First-principles data

compound	space group	system	theory	calculated band gap [eV]
tetragonal ordered Cs0.5RbK0.5S	P-4m2	+3.6% uniaxial strain along [100], other dimensions held	mTASK	5.7
rhombohedral Ca2PdSe	R-3m	-	B1WC	0.9